Calculated properties

We ran rev-vdW-DF2 on CO₂ on Ru(10-15) with 8.9 preadsorbed O atoms per nm² (lateral cell area: 1.35 nm²) (remark: this method missed its lab check on clean surfaces; the search may have missed a lower arrangement of the layer; it binds differently on the clean surface) and found that its change in adsorption energy from the clean surface (positive if weaker) is 0.85 eV.
We ran optB88-vdW//rev-vdW-DF2 on CH3CH2I adsorbed on Mo(110) precovered with 2.9 (CH3)3CN per nm² (1.75 nm² cell) (remark: the same calculation in rev-vdW-DF2 missed its lab check on clean surfaces; the clean surface's cell may differ in width) and found that its change in adsorption energy from the clean surface (positive if weaker) is 0.37 eV.